MACE-MPA-0 (machine-learned potential) gives Na2TlInBr4 in P2/m (-1.5% uniaxial strain along [100]) an energy relative to the unstrained cell of 0.323 meV/atom and a uniaxial stress, positive in tension of -0.205 GPa.
MACE-MPA-0 (machine-learned potential) gives Ir2PdGa3 in P4/mmm (+1.5% shear strain between [100] and [001]) an energy relative to the unstrained cell of 0.476 meV/atom and a shear stress of 0.705 GPa.
r²SCAN+D3(BJ) predicts that Y2O2BrI in P4mm (+4.5% shear strain between [110] and [001]) has an energy relative to the unstrained cell of 1.942 meV/atom and a shear stress of 0.671 GPa.
r2SCAN meta-GGA predicts that wolframite-type ScNbO4 in P2/c (+1% biaxial strain in the (001) plane) has an energy relative to the unstrained cell of 2.154 meV/atom and a mean in-plane stress, positive in tension of 2.928 GPa.
r2SCAN meta-GGA predicts that CuAl in Pm-3m (+2.4% biaxial strain in the (001) plane) (remark: doubtful) has an energy relative to the unstrained cell of -5.048 meV/atom.
PBEsol+D3(BJ) predicts that Sn4SiGe3 in Cm (-0.5% uniaxial strain along [001]) has an energy relative to the unstrained cell of 0.184 meV/atom and a uniaxial stress, positive in tension of -0.454 GPa.
DFT (PBEsol) predicts that HgBeZn2S2Se2 in P2 (+1.5% shear strain between [001] and [010]) has an energy relative to the unstrained cell of 0.570 meV/atom and a shear stress of 0.586 GPa.
r2SCAN meta-GGA predicts that pyrite-type SiN2 (+2.4% biaxial strain in the (001) plane) has an energy relative to the unstrained cell of 20.87 meV/atom and a mean in-plane stress, positive in tension of 18.05 GPa.
r²SCAN+D3(BJ) predicts that LiTaIrAl in F-43m (+1.5% biaxial strain in the (001) plane) has an energy relative to the unstrained cell of 5.665 meV/atom and a mean in-plane stress, positive in tension of 4.232 GPa.
PET-OMat-S (machine-learned potential) predicts that Au3AgZn4 in R-3m (+2.25% shear strain between [0001] and [11-20]) has an energy relative to the unstrained cell of 0.424 meV/atom and a shear stress of 0.366 GPa.
PET-OMAD-S (machine-learned potential) predicts that WPt2Cu in P4/mmm (-1.5% biaxial strain in the (100) plane) has an energy relative to the unstrained cell of 7.578 meV/atom and a mean in-plane stress, positive in tension of -5.788 GPa.
rigid-ion Morse (force field) predicts that ScZnAlO4 in R3m (+2.4% uniaxial strain along [0001], other dimensions held) has an energy relative to the unstrained cell of 5.282 meV/atom and a uniaxial stress, positive in tension of 6.503 GPa.
PET-OMAD-S (machine-learned potential) predicts that Al4P2AsSb in R3m (+3% biaxial strain in the (0001) plane, other dimensions held) has an energy relative to the unstrained cell of 19.52 meV/atom and a mean in-plane stress, positive in tension of 4.282 GPa.
optPBE-vdW predicts that In4GaAsSb4 in Imm2 (-1.2% biaxial strain in the (001) plane) has an energy relative to the unstrained cell of 1.816 meV/atom and a mean in-plane stress, positive in tension of -0.707 GPa.
DFT (PBEsol) predicts that Ba4BiAsO8 in Cmmm (-0.75% uniaxial strain along [100]) has an energy relative to the unstrained cell of 0.361 meV/atom and a uniaxial stress, positive in tension of -0.942 GPa.
DFT (PBEsol) predicts that TlCdRhCl6 in P312 (-1% biaxial strain in the (10-10) plane) has an energy relative to the unstrained cell of 0.499 meV/atom and a mean in-plane stress, positive in tension of -0.292 GPa.
SevenNet-0+D3(BJ) (machine-learned potential) gives MgCdZn4Se2Te4 in C222 (+1.2% shear strain between [100] and [010]) an energy relative to the unstrained cell of 0.220 meV/atom and a shear stress of 0.210 GPa.
PET-OMat-S (machine-learned potential) predicts that InAlN2 in R3m (-1.6% biaxial strain in the (10-10) plane) has an energy relative to the unstrained cell of 6.629 meV/atom and a mean in-plane stress, positive in tension of -5.062 GPa.
DFT (PBEsol) gives HgTe in F-43m (-1% uniaxial strain along [111]) an energy relative to the unstrained cell of 0.532 meV/atom and a uniaxial stress, positive in tension of -0.511 GPa.
PET-OMat-S+D3(BJ) (machine-learned potential) gives TeS2 in R-3m (+3.6% uniaxial strain along [11-20]) an energy relative to the unstrained cell of 6.103 meV/atom and a uniaxial stress, positive in tension of 2.179 GPa.
r2SCAN meta-GGA predicts that HfTi3Si2C6 in P3m1 (+1.5% biaxial strain in the (0001) plane) has an energy relative to the unstrained cell of 5.851 meV/atom and a mean in-plane stress, positive in tension of 4.853 GPa.
DFT (PBEsol) gives Ga4CO4 in I-4 (+1.5% uniaxial strain along [110], other dimensions held) an energy relative to the unstrained cell of 1.682 meV/atom and a uniaxial stress, positive in tension of 2.757 GPa.
DFT (PBEsol) gives Mg2ZnO3 in I4/mmm (+2.4% uniaxial strain along [110], other dimensions held) an energy relative to the unstrained cell of 4.043 meV/atom and a uniaxial stress, positive in tension of 5.798 GPa.
DFT-LDA predicts that CsTlO2 in R-3m (-0.75% biaxial strain in the (0001) plane) has an energy relative to the unstrained cell of 1.175 meV/atom and a mean in-plane stress, positive in tension of -1.470 GPa.
DFT-LDA gives Hg2SnSiAs4 in I-4 (+1% biaxial strain in the (001) plane) an energy relative to the unstrained cell of 1.167 meV/atom and a mean in-plane stress, positive in tension of 0.746 GPa.
mBEEF gives B3 ZnO (-2.4% uniaxial strain along [110], other dimensions held) an energy relative to the unstrained cell of 3.401 meV/atom and a uniaxial stress, positive in tension of -6.060 GPa.
r2SCAN meta-GGA predicts that rock salt ZrN in Fm-3m (-2.4% biaxial strain in the (111) plane) (remark: doubtful) has an energy relative to the unstrained cell of 19.51 meV/atom.
DFT (PBEsol) predicts that ScMoN3 in Ama2 (+3% biaxial strain in the (100) plane) has an energy relative to the unstrained cell of 12.76 meV/atom and a mean in-plane stress, positive in tension of 4.838 GPa.
SevenNet-0 (machine-learned potential) gives Li2GeSe2Te in Imm2 (+3% biaxial strain in the (001) plane) an energy relative to the unstrained cell of 4.031 meV/atom and a mean in-plane stress, positive in tension of 0.815 GPa.
optB88-vdW predicts that Mg3BN3 in P4/mmm (+1.6% biaxial strain in the (001) plane) has an energy relative to the unstrained cell of 4.150 meV/atom and a mean in-plane stress, positive in tension of 3.794 GPa.
GAM gives Hg4ZnSe2Te3 in R3m (-2% biaxial strain in the (11-20) plane) an energy relative to the unstrained cell of 4.793 meV/atom and a mean in-plane stress, positive in tension of -1.060 GPa.
r2SCAN meta-GGA predicts that SrCa3O4 in Pm-3m (+1% biaxial strain in the (001) plane) has an energy relative to the unstrained cell of 2.138 meV/atom and a mean in-plane stress, positive in tension of 2.267 GPa.